Calculated properties

According to r2SCAN+U, Mn$_{2}$GeO$_{4}$ (Pnma, #62) has an enthalpy of formation of -2.01 eV/atom.

According to AFQMC on cohesion (with the RPA's size correction), NaLiCdO2 (P3m1) has an atomisation energy per atom calculated with AFQMC of 3.36 eV/atom and a fraction of the cohesive energy due to electron correlation of 45 %.

At the r2SCAN+U level, SnV$_{6}$O$_{12}$ (R-3, #148) shows a tensile strain at maximum stress of 6 % and an ideal tensile strength along the c axis of 11.9 GPa.

According to r2SCAN, the (001) surface plane of SrBi$_{6}$V$_{4}$O$_{20}$ (P-1, #2) has a valence band maximum below the vacuum level of 5.67 eV.

According to r2SCAN, SrGaAsO (P6$_{3}$mc, #186) has a G of 38 GPa and a Young's modulus of 96 GPa.

At the r2SCAN level, Mn2B3 (Cmcm) shows a G of 161 GPa and a Young's modulus of 368 GPa.

According to AFQMC on cohesion (with the RPA's size correction), Ba$_{2}$HBr$_{2}$F (P4/nmm, #129) has an atomisation energy per atom calculated with AFQMC of 4.182 eV/atom and a fraction of the cohesive energy due to electron correlation of 24 %.

According to HSE06, CsSe$_{4}$ (Pbcm, #57) has a calculated band gap E$_{g}$ of 1.64 eV.

According to r2SCAN, NbNiH3 (Cmcm) has a magnetic moment of 0.00 μB/atom.

According to PBEsol, the (101) surface of In4GeSb2Te (I-42m) has a γ$_{surf}$ of 0.50 J m⁻².

According to r2SCAN, La$_{4}$Zn$_{2}$O (Pbam, #55) has a crystal density of 6.05 g/cm³, a formation energy with respect to competing phases of 197 meV atom⁻¹, an atomization energy per atom of 3.95 eV/atom and a density of states at the Fermi energy of 0.76 per eV per atom.

At the r2SCAN+rVV10 level, the (010) surface plane of TaNiTe$_{2}$ (Pmna, #53) (treated as non-magnetic) shows a γ$_{surf}$ of 0.20 J m⁻².

According to r2SCAN+rVV10, BiSc(BO$_{3}$)$_{2}$ (R-3, #148) has a V/N of 11.3 Å³/atom.

According to r2SCAN+rVV10, K$_{2}$PdF$_{5}$ (P4/mmm, #123) has a crystal density of 3.40 g/cm³, a formation energy with respect to competing phases of 37 meV atom⁻¹ and an atomization energy per atom of 3.69 eV/atom.

At the r2SCAN+rVV10 level, Ag2HgSnSe2S2 (C2) shows a V/N of 25.9 Å³/atom.

At the r2SCAN+rVV10 level, Ga$_{4}$SnSb$_{2}$Te (I-42m, #121) shows a crystal density of 5.51 g/cm³, a formation energy with respect to competing phases of 21 meV atom⁻¹ and an atomization energy per atom of 3.15 eV/atom.

According to HSE06, Zn2SnSiP4 (I-4) has a V/N of 20.9 Å³/atom.

At the r2SCAN+U level, InV$_{3}$O$_{8}$ (P1, #1) shows a K$_{0}$ of 139 GPa.

According to r2SCAN, SrCr10O15 (Cmce) has a crystal density of 5.23 g/cm³, a formation energy with respect to competing phases of 61 meV atom⁻¹, an atomization energy per atom of 5.43 eV/atom and a density of states at the Fermi energy of 0.29 per eV per atom.

At the HSE06 level, K$_{2}$Ca$_{3}$Br$_{8}$ (C2/m, #12) shows a calculated minimum direct band gap of 5.95 eV.

At the r2SCAN level, the (10-14) surface of YHfN2 (R-3m) shows a γ$_{surf}$ of 1.41 J m⁻².

According to r2SCAN, the (011) surface plane of BaMg$_{2}$S$_{3}$ (Immm, #71) has a γ$_{surf}$ of 0.56 J m⁻².

At the r2SCAN level, the (221) surface of MgRh2Sb (Fm-3m) shows a vacuum work function of 4.01 eV.

According to r2SCAN, CoRu$_{7}$ (P-6m2, #187) has a V/N of 13.2 Å³/atom.